An O atom (bonded to 1 Ga and 2 Zn; 3.23 Å from the defect) at interstitial H (charge -1; as a hydroxyl; nearest metals Zn at 2.3 Å, Ga at 2.3 Å, Ga at 2.5 Å, Ga at 2.6 Å and Zn at 2.9 Å) in amorphous InGaZnO4 was studied in r2SCAN (remark: such values missed their lab check; a learned potential made the glass; it may ionize in a larger cell; metals trap two of the electrons, and in HSE06 such forms are almost never as stable as charge +1), where its C_Q (e²qQ/h) of ¹⁷O equals 4.41 MHz and its quadrupole asymmetry parameter η equals 0.45.